DFT results

* Cd3Zn3Te4Se2 [Cm]: hybrid DFT (HSE06) volume per atom 30.0 Å³ per atom